Calculated properties

Within r2SCAN+rVV10, monoclinic Cs2TeSe4 in C2/m is found to have a bulk elastic modulus of 19 GPa.
MgHg2CdGe2Si2P8 in P1 was studied in r2SCAN, where its crystal density equals 4.71 g/cm3, its ΔE vs. competing phases equals 23 meV atom⁻¹ and its E_coh equals 3.20 eV per atom.